HfMo₂ScW₂ (Imm2) by LAK → electronic density of states near the Fermi level (within about 0.2 eV) 0.644 states/eV per atom
Se₂Te₂WZr (P3m1) by rev-vdW-DF2 → electronic density of states near the Fermi level (within about 0.2 eV) 0.438 states/eV per atom
ordered NiSi₀.₂₅Ge₀.₇₅ (Pm), pressure: 6 GPa by DFT (r2SCAN) → electronic density of states near the Fermi level (within about 0.2 eV) 0.262 states/eV per atom
NiTe₂Zr₆ (P6̄2m), under biaxial strain of -2.4% in the (101̄0) plane by optB88-vdW → electronic density of states near the Fermi level (within about 0.2 eV) 0.619 states/eV per atom
FeB-type HfSi (Pnma) by DFT (PBEsol) → electronic density of states near the Fermi level (within about 0.2 eV) 0.227 states/eV per atom
AgAl₂Cu (R3m) by DFT (PBE) → electronic density of states near the Fermi level (within about 0.2 eV) 0.296 states/eV per atom
MoTaW₂ (P2/m), under biaxial strain of +1.5% in the (001) plane by RPBE → electronic density of states near the Fermi level (within about 0.2 eV) 0.396 states/eV per atom, mean Fermi speed 7.383 10⁵ m/s
Heusler GeLiPd₂ by DFT (PBEsol) → electronic density of states near the Fermi level (within about 0.2 eV) 0.446 states/eV per atom, mean Fermi speed 7.154 10⁵ m/s
ZrTiSe4 (P-4m2) by DFT (PBEsol) → electronic density of states near the Fermi level (within about 0.2 eV) 0.129 states/eV per atom
Co₂Fe₃Pd₅ (C2/m), under biaxial strain of +1.6% in the (100) plane by WC → electronic density of states near the Fermi level (within about 0.2 eV) 0.945 states/eV per atom, spin polarisation in the vicinity of the Fermi level -69.02 %, maximum spin magnetic moment on a single atom 3.066 Bohr magnetons
Ni4In3Si3 (Pm) by DFT (PBEsol) → electronic density of states near the Fermi level (within about 0.2 eV) 0.436 states/eV per atom
Co₃Ge₂Hf₃Si (P6̄), constrained to the Ti₃Co₃Ge₂Si lattice by DFT (r2SCAN) → electronic density of states near the Fermi level (within about 0.2 eV) 0.553 states/eV per atom
C₂MoSi (P3m1), under biaxial strain of +0.8% in the (0001) plane by DFT (PBE) (remark: doubtful) → electronic density of states near the Fermi level (within about 0.2 eV) 0.290 states/eV per atom
HfNbSi₄Ti₂ (Pmmm), pressure: 5 GPa by DFT (PBEsol) → electronic density of states near the Fermi level (within about 0.2 eV) 0.550 states/eV per atom
HgPbSTe (P4/mmm) by LDA (VWN) → electronic density of states near the Fermi level (within about 0.2 eV) 0.354 states/eV per atom, mean Fermi speed 6.672 10⁵ m/s
ordered Si₂.₅Sn₀.₅C₂ (R3m) by DFT (LDA) → electronic density of states near the Fermi level (within about 0.2 eV) 0.229 states/eV per atom
ordered Sr₀.₅Ca₀.₅Cd₂Bi₂ (P2/m), under biaxial strain of -3% in the (001) plane by PBE+D3(BJ) (remark: doubtful: the average over energy may be far from the value at the Fermi level itself, and can even change the other way) → electronic density of states near the Fermi level (within about 0.2 eV) 0.071 states/eV per atom
Hf2Zr2WC5 (R-3m), +1% biaxial strain in the (0001) plane by DFT (PBEsol) → electronic density of states near the Fermi level (within about 0.2 eV) 0.232 states/eV per atom, strain-induced change in total energy 3.900 meV per atom, ⟨σ∥⟩ (tension positive) 5.234 GPa
MoS₄Ta (P6̄m2) by DFT (r2SCAN) → electronic density of states near the Fermi level (within about 0.2 eV) 0.373 states/eV per atom
Mn₂Sb₂Sc (P3̄m1), under biaxial strain of -1.2% in the (0001) plane by PW91 → electronic density of states near the Fermi level (within about 0.2 eV) 0.862 states/eV per atom, maximum spin magnetic moment on a single atom 3.211 Bohr magnetons
NiPtSi₄ (R3̄m), pressure: 2 GPa by rev-vdW-DF2 → electronic density of states near the Fermi level (within about 0.2 eV) 0.316 states/eV per atom
AuInO₂ (R3̄m) by WC → electronic density of states near the Fermi level (within about 0.2 eV) 0.179 states/eV per atom, mean Fermi speed 1.929 10⁵ m/s
PdSi₆Sr₂Zn (Cm), pressure: 20 GPa by DFT (PBE) → electronic density of states near the Fermi level (within about 0.2 eV) 0.215 states/eV per atom
Cr₂N₂NbW (P4mm) by DFT (r2SCAN) (remark: doubtful: the average over energy may be far from the value at the Fermi level itself, and can even change the other way) → electronic density of states near the Fermi level (within about 0.2 eV) 0.376 states/eV per atom
Mo₂NbTa₂W (Cmm2) by DFT (PBE) → electronic density of states near the Fermi level (within about 0.2 eV) 0.689 states/eV per atom
Al₄Co₂IrNi (Pmmm), biaxially strained by -2.25% in the (001) plane, cell otherwise fixed by DFT (r2SCAN) → electronic density of states near the Fermi level (within about 0.2 eV) 0.284 states/eV per atom, spin polarisation in the vicinity of the Fermi level 27.14 %, maximum spin magnetic moment on a single atom 0.738 Bohr magnetons
NbMoN2 (P-6m2) by revTPSS → electronic density of states near the Fermi level (within about 0.2 eV) 0.416 states/eV per atom
NbO₄Ru (Cmmm), constrained to the TaNbO₄ lattice by DFT (PBE) → electronic density of states near the Fermi level (within about 0.2 eV) 0.621 states/eV per atom
Ni2OSI2 (Pmm2), on the lattice of Ni2OSBr2 by rev-vdW-DF2 → electronic density of states near the Fermi level (within about 0.2 eV) 0.630 states/eV per atom
delta-TaN (Fm-3m) by DFT (r2SCAN) (remark: doubtful) → electronic density of states near the Fermi level (within about 0.2 eV) 0.363 states/eV per atom
HfSTe (P3m1) by DFT (r2SCAN) → electronic density of states near the Fermi level (within about 0.2 eV) 0.155 states/eV per atom, mean Fermi speed 3.526 10⁵ m/s
TaNbCN (Pm), +3% uniaxial strain along [100] by DFT (PBE) → electronic density of states near the Fermi level (within about 0.2 eV) 0.569 states/eV per atom, strain-induced change in total energy 3.331 meV per atom, stress along the uniaxial loading direction (positive for tension) 2.836 GPa